Computed values

| Crystal | Symmetry | Method | Result | measured |
|---|---|---|---|---|
| YSc4N5 | I4/m | r2SCAN | theoretical minimum direct band gap 1.00 eV | - |
| K3OsNb2O9 | P4/mmm | HSE06 | theoretical minimum direct band gap 2.11 eV | - |
| Be4LiN3 | R-3m | HSE06 | theoretical minimum direct band gap 5.87 eV | - |
| Fe2S4Sr | I422 | HSE06 | theoretical minimum direct band gap 2.71 eV | - |
| Ag2CuF6 | Pnnn | HSE06 | theoretical minimum direct band gap 0.46 eV | - |
| MnO2 (manganese dioxide) | P-31m | HSE06 | theoretical minimum direct band gap 2.20 eV | MnO2 (pyrolusite, P42/mnm): band gap = 0.25 eV |
| NaFeO2 (sodium ferrite) | P3_121 | HSE06 | theoretical minimum direct band gap 4.64 eV; crystallographic density D_x 3.43 g/cc; formation energy with respect to competing phases 52 meV per atom | NaFeO2 (phase not stated): density = 4.05 g/cm³ |
| LaNbS6Sc2 | P2_1/c | r²SCAN+rVV10 | theoretical minimum direct band gap 0.80 eV | - |
| BiBrHg3Se4 | P6_3mc | r²SCAN+rVV10 | theoretical minimum direct band gap 1.57 eV | - |
| AgCF2O2 | P2_1/c | HSE06 | theoretical minimum direct band gap 2.79 eV | - |
| BiBr3Cd3 | Pm | HSE06 | theoretical minimum direct band gap 1.24 eV | - |
| BaLa3Y2ScHfO12 | P21 | HSE06 | theoretical minimum direct band gap 6.02 eV; theoretical E_g (with SOC) 5.99 eV | - |
| ordered CsGe0.5Si0.5 | C2/c | HSE06 | theoretical minimum direct band gap 2.00 eV; theoretical E_g (with SOC) 1.99 eV | - |
| AlB3C3 | Pnma | HSE06 | theoretical minimum direct band gap 1.87 eV | - |
| AlO5Sr2Y | P2_1/c | r2SCAN | theoretical minimum direct band gap 4.40 eV | - |
| La3SbO3 | C2/m | r²SCANh | theoretical minimum direct band gap 1.57 eV; crystallographic density D_x 6.28 g/cc; formation energy with respect to competing phases -11 meV per atom | - |
| BeCN2 | Cc | HSE06 | theoretical minimum direct band gap 3.20 eV | - |
| BaAuGaSe3 | Fdd2 | r²SCAN+rVV10 | theoretical minimum direct band gap 2.22 eV | - |
| O7Si2W | P2_1 | r²SCAN+rVV10 | theoretical minimum direct band gap 3.29 eV | - |
| AlBeMgN4Nb | Pc | HSE06 | theoretical minimum direct band gap 4.57 eV; theoretical E_g (with SOC) 4.21 eV | - |
| CoMoF7 | P21 | r²SCAN+U+rVV10 | theoretical minimum direct band gap 1.65 eV | - |
| La2Zr2O7 | Fd-3m | HSE06 | theoretical minimum direct band gap 5.60 eV | - |
| LiMo3Se3 (lithium molybdenum selenide) | P-3 | HSE06 | theoretical minimum direct band gap 0.49 eV | - |
| Al2AsMgSbSe4 | P3m1 | HSE06 | theoretical minimum direct band gap 0.89 eV | - |